We ran PBEsol on monoclinic AuGaO3 (Cc) and found that its V/N is 11.8 Å^3/atom.

We ran PBEsol on monoclinic InAlPAs (Cm) and found that its V/N is 24.0 Å^3/atom.

When rhombohedral GaAlSe3 (R32) is calculated with PBEsol, the V/N is 20.9 Å^3/atom.

When monoclinic Hf2ZrS2Se2Te2 (C2) is calculated with r2SCAN+D3(BJ), the V/N is 27.0 Å^3/atom.

When trigonal strontium cerate (SrCeO3) (P3m1) is calculated with PBEsol, the V/N is 15.0 Å^3/atom.

We ran MACE-MPA-0 (machine-learned potential) on rhombohedral BiAlO3 and found that its V/N is 11.6 Å^3/atom.

We ran MACE-MPA-0 (machine-learned potential) on cubic PdCd3 (Pm-3m) and found that its V/N is 19.3 Å^3/atom.

We ran LDA on rhombohedral AlGaO3 (R-3) and found that its V/N is 9.0 Å^3/atom.